DFT results

* MnSb2F12, freestanding sheet, +1.5% in-plane uniaxial strain perpendicular to the shortest lattice vector: r2SCAN lattice constant a 5.086 Å, lattice constant b 5.601 Å, mean distance to the nearest neighbour 1.911 Å, height between the outermost atoms 7.350 Å, shortest distance from Mn to its first shell of neighbours 2.113 Å, longest distance from Mn to its first shell of neighbours 2.126 Å
* Ti2KCP (space group P4mm), (110) biaxial strain, ε = -2.25%: r2SCAN (remark: without LO-TO splitting) top optical phonon 600 cm-1
* CuPt-ordered GaInSb2, +2% [0001] uniaxial strain: PBE calculated band gap 0.0 eV; vs experiment: unstrained Ga0.5In0.5Sb (alloy, F-43m): band gap 0.34 eV
* In2GaAsSb2 (space group Imm2): PBE+D3 calculated band gap 0.0 eV
* Al2RhFe (space group Fm-3m): PBE volume 13 Å³/atom
* NbTa5C6 (space group C2/m), +1.6% [100] uniaxial strain, lateral dimensions fixed: r2SCAN mean distance to the nearest neighbour 2.230 Å, shortest distance from C to its first shell of neighbours 2.222 Å, longest distance from C to its first shell of neighbours 2.272 Å
* CrIn6O12 (space group R-3): LDA (VWN) calculated band gap 0.9 eV
* Cu3In2AlO6 (space group C2/m), +2% uniaxial strain along [100]: PBEsol longest distance from O to its first shell of neighbours 2.184 Å, mean transverse strain -0.754 %
* Ni3Fe2Mn (space group C2/m): LDA net moment 1.3 μB/atom
* SnSi3Ge4 (space group P-43m), (001) biaxial strain, ε = -2%: MACE-MPA-0 (machine-learned potential) energy relative to the unstrained cell 5.676 meV/atom, mean in-plane stress, positive in tension -1.959 GPa
* MoAs (space group I41md): HSE06 calculated band gap 0.0 eV
* NiRuSi (space group F-43m): PBEsol density 7.697 g/cm³, mean distance to the nearest neighbour 2.361 Å, lattice constant a 5.453 Å, mean distance from the Ru site to its 4 nearest neighbours 2.361 Å